DFT results

1. β-Si3N4 (0001) surface without adsorbates, surface N atom (bonded to 2 Si, and to Si of the adsorbate; 0.1 Å below the adsorbate-free surface's top heavy atom) beside reacted SiMe3Cl (split into C3H8Si (on N and Si), H (on N) and Cl (on Si)), surface coverage 0.67 nm⁻²: r2SCAN+rVV10 (remark: the surface is metastable, as it has a lower form; other products may be lower) minimum bond distance r_min(N–Si) 1.72 Å, d_max(N–Si) 1.76 Å, N–Si bond length to the adsorbate 1.80 Å